Computed values

Q: What does HSE06 give for N incorporated on the P sublattice adjacent to H in an interstitial position in zinc-blende indium phosphide (charge 0, spin 1/2, about C3v symmetry, nucleus: In with 1 H at 2.32 Å and 3 P at 2.55 Å, with the most spin) (remark: the isotropic part lacks core polarization)?
A: The smallest-magnitude principal value of the ¹¹⁵In hyperfine tensor is 1999 MHz, the A(¹¹⁵In) principal value (second largest in magnitude) is 1999 MHz and the largest-magnitude principal value of the ¹¹⁵In hyperfine tensor is 2404 MHz.